Computed values

Within CHGNet 0.3.0 (machine-learned potential), the Nb-Cu-Au-Zn compound Nb3CuAu2Zn6 (Cmmm, No. 65) (-3.6% axial strain in the [010] direction) (remark: without LO-TO splitting) is found to have a highest-frequency Γ mode without LO–TO splitting of 181 1/cm.
the lanthanum osmium silicide LaOsSi3 (I4mm, No. 107) (lattice fixed to that of LaFeSi3) was studied in PET-OMat-S (machine-learned potential) (remark: without LO-TO splitting), where its highest-frequency Γ mode without LO–TO splitting equals 423 1/cm.
Within HSE06, the titanium copper silicide TiCu2Si (P4/mmm, No. 123) (remark: doubtful: it relaxed to a cell whose proportions differ from the given one's by over 8%; without LO-TO splitting) is found to have a highest-frequency Γ mode without LO–TO splitting of 410 1/cm.
the indium gallium aluminum phosphide In3GaAl3P7 (R3m, No. 160) was studied in r2SCAN (remark: without LO-TO splitting), where its highest-frequency Γ mode without LO–TO splitting equals 469 1/cm.